DFT results

orthorhombic TiSiO4 (Cmmm, orthorhombic)
functional: PBE
hole mass (harmonic mean over directions): 1.905 m_e
shear modulus (Hill average): 144.5 GPa
Young's modulus (Hill average): 359.9 GPa

monoclinic ZrGeSi (C2/c, monoclinic), on the lattice of TiGeSi
functional: PBEsol
density of states within about 0.2 eV of the Fermi level: 0.299 states/eV per atom

tetragonal ordered InAs0.25Sb0.75 (P-4m2, tetragonal)
functional: PBEsol
lowest optical phonon at the zone centre (negative if imaginary): 36.15 cm⁻¹

rhombohedral ordered Si0.5Ge0.5 (R-3m, rhombohedral), +1% uniaxial strain along [11-20]
functional: PET-OMat-S (machine-learned potential)
lowest optical phonon at the zone centre (negative if imaginary): 76.80 cm⁻¹

monoclinic ordered Ga0.75Al0.25N (Pm, monoclinic), -1% biaxial strain in the (001) plane
functional: PBE+D3
mean electron mass: 0.21 electron masses

tetragonal LaFeO2S (P4/mmm, tetragonal)
functional: PET-OMat-S (machine-learned potential)
elastic constant C44: 29.83 GPa
Poisson's ratio (Hill average): 0.306
longitudinal speed of sound in a polycrystal: 5.864 km/s
transverse speed of sound in a polycrystal: 3.101 km/s
elastic Debye temperature: 415.6 K

hexagonal HfCrN2 (P-6m2, hexagonal)
functional: HSE06
net moment: 0.53 μB per atom

Mg2SiO4 (Fd-3m), -2.4% uniaxial strain along [110]
functional: PBEsol
static permittivity: 7.6
expt.: unstrained Mg2SiO4 (Pnma): static permittivity = 6.4 (ceramic, at 8 GHz)

orthorhombic PbSnSTe (Pmmn, orthorhombic), +2.4% uniaxial strain along [001], other dimensions held
functional: PBE
remark: without LO-TO splitting
top optical phonon: 160 cm⁻¹

orthorhombic ordered Mo0.5W0.5O2 (Cmmm, orthorhombic)
functional: PBEsol
volume: 10.9 Å³ per atom

tetragonal ordered Ba0.5Sr0.5HfO3 (P4/mmm, tetragonal), +2% biaxial strain in the (100) plane, other dimensions held
functional: PBEsol
mean electron mass: 0.47 electron masses

marcasite-type OsP2 (Pnnm, orthorhombic), +2% uniaxial strain along [100]
functional: r2SCAN
lowest optical phonon at the zone centre (negative if imaginary): 153.4 cm⁻¹